Simulation summary

clean (-111)-oriented monoclinic ZrO<sub>2</sub> surface, C atom (bonded to 2 H, C and S) of intact adsorbed BuSH, adsorbate coverage of 0.75 per nm² | r2SCAN ΔSCF on r2SCAN+rVV10 geometries (remark: not checked against measurements; at best metastable, as a reacted form is lower) | core-level C 1s binding-energy shift (relative to C bonded to 2 H, C and S in gaseous BuSH) -0.58 eV | initial-state part of the C 1s shift (relative to C bonded to 2 H, C and S in gaseous BuSH) 0.78 eV | final-state (screening) part of the C 1s shift (relative to C bonded to 2 H, C and S in gaseous BuSH) -1.36 eV
monoclinic InGaZnO<sub>4</sub> (space group P2/m), O–Ga complex (O<sub>i</sub>–Ga<sub>Zn</sub>), ordered-cation model, N↑ − N↓ equivalent to 1 μB at q = 0 and 0 μB at q = -1 | r2SCAN + one-dimensional multiphonon theory with HSE06 coupling (remark: one charge is never the lowest (negative U); depends on where the coupling is taken; such values missed their lab check badly, and real capture can be far faster) | direct multiphonon capture cross-section at 300 K (electron capture at charge 0) 4.3e-17 cm²
4H-SiC (space group P63mc), Ga on Si's site next to a vacancy of C, 4H polytype, charge 0, spin 1/2, on the hexagonal site of Si and the quasi-cubic site of C, about Cs symmetry, nucleus: Si with 3 C at 1.87 to 1.91 Å, 3.19 Å from the atom with the most spin, mean of 2 alike | DD-PBE0 on HSE06 geometries (remark: the isotropic part lacks core polarization) | isotropic ²⁹Si hyperfine coupling a -89.4 MHz | axial ²⁹Si hyperfine coupling b (A∥ = a + 2b) -9.10 MHz
hexagonal Ru (space group P6<sub>3</sub>/mmc), adsorbed S* on the (0001) facet, unreconstructed, stepped (01-19) surface, average terrace width 10.5 Å, A and B steps alternating, at the close-packed B step (triangular microfacet), S adsorbed at the step at one per 8.1 Å of step, bonded to 1 step-foot Ru, 2 terrace Ru and 2 upper-edge Ru | r2SCAN+rVV10 on rescaled PBEsol geometries (remark: not checked against measurements) | energy relative to its best terrace site 0.12 eV
In-Zn-O in the amorphous phase (In:Zn at. ratio 1:2), metal with a share of the trapped electrons at interstitial H (charge -1; with two electrons trapped on metals) | LAK ΔSCF on r2SCAN geometries (remark: not checked against measurements; a learned potential made the glass; most sites may ionize in a larger cell; most sites include a lasting rearrangement of the glass; most sites are probably less stable than at charge +1) | scatter (1σ) of the core-level In 3d binding-energy shift (over 32 sites where that is In) 0.27 eV | scatter (1σ) of the core-level Zn 2p binding-energy shift (over 16 sites where that is Zn) 0.35 eV
bare Ir(111), band of the C-H stretch of CH bonded to two C and Ir (the higher in wavenumber of 2 such; 4 modes per cell) at the reacting site after the step RuCp2 → Ru(C5H5)* + C5H5*, 1.0 nm² cell | r2SCAN+rVV10 (remark: the product may have lower forms) | mean length of the stretching bonds 1.084 Å | Cartesian force constant between the bond's two atoms (along the bond) 32.8 eV/Å²
Ti<sub>3</sub>AlC(001)/amorphous HfO<sub>2</sub>/Ti<sub>3</sub>AlC(001), O atom (bonded to 1 Ti at 2.04 Å, 2 Hf at 2.12 to 2.20 Å and 1 La at 2.51 Å; bonded to the added La; 2.1 Å into the amorphous HfO2 from the electrode's outer plane) at La on Hf's site (2.7 Å into the amorphous HfO2 from the electrode's outer plane) in a stack | PBEsol ΔSCF on r2SCAN geometries (remark: atoms' shifts narrowly missed their lab check; one small model of the interface; the stack's own moments are left out) | core-level O 1s binding-energy shift (relative to the same atom without the defect) -0.32 eV | initial-state part of the O 1s shift (relative to the same atom without the defect) -0.34 eV | final-state (screening) part of the O 1s shift (relative to the same atom without the defect) 0.02 eV
the reaction Rh(CH3C(O)CHC(CH2)O)(C2H4)2* → Rh(C2H4)2* + CH3C(O)CHC(CH2)O* on Rh(100) | RPBE//rev-vdW-DF2 (remark: the barrier may be too low, as DFT didn't follow the whole path; the saddle is mainly another motion than the bond's breaking) | activation barrier from the adsorbed reactant 0.53 eV